| formula | space group | system | theory | remark | result |
|---|---|---|---|---|---|
| θ-alumina | C2/m | defect pair of a magnesium-on-aluminum substitution and a hafnium-on-aluminum substitution (Mg$_{Al}$–Hf$_{Al}$), in its lowest form at each charge | DD-r2SCAN | not checked against measurements | relaxation volume in charge state -1 with the Fermi level at the valence band maximum 16.8 Å^3; defect relaxation volume in charge state -1 at E$_F$ = E$_{CBM}$ 9.6 Å^3 |
| ordered Hf$_{0.5}$Zr$_{0.5}$O$_2$ | Pc | scandium-on-hafnium substitution (Sc$_{Hf}$), net spin 2 μB at charge +1 and 1 μB at charge 0 | HSE06 | the same atoms are lower as another defect; from an extrapolated curve; such values missed their lab check | reorganisation energy λ for q = +1, starting at the q = 0 equilibrium geometry 1.04 eV; S (q = +1, from the q = 0 geometry) 26 |
| amorphous In-Zn oxide (In:Zn = 2:1) | - | O atom (of a hydroxyl; neighbours In at 2.07 Å (which has 5 O), In at 2.15 Å (6 O); H at 0.989 Å; 0.99 Å from the defect) at interstitial H (charge +1; as a hydroxyl; nearest metals Zn at 2.4 Å, In at 2.6 Å, In at 2.7 Å, In at 2.7 Å and Zn at 3.0 Å), 1 eV broadening, energy scale calibrated to ZnO's measured peak | LAK with a full core hole on r2SCAN geometries | such values missed their lab check; a learned potential made the glass; includes a lasting rearrangement of the glass | O K-edge absorption threshold (taken at a cross-section of 0.25 Mb) 533.76 eV; centroid energy of the O K-edge absorption spectrum between 528 and 548 eV 539.21 eV; E$_{peak}$ of the O K-edge absorption (single peak) 538.1 eV |
| dissociation of adsorbed Al(CH$_3$)$_3$ into adsorbed Al(CH$_3$)$_2$ and CH$_3$ on Al-terminated RuAl(100) with 13.0 preadsorbed F atoms per nm² | - | 1.07 nm² cell | RPBE//rev-vdW-DF2 | this method puts whole depositions too far uphill; the surface itself rearranges; the layer rearranges into a higher form than its reference, and a lower one may exist | reaction energy at infinite separation of the adsorbed species -0.80 eV |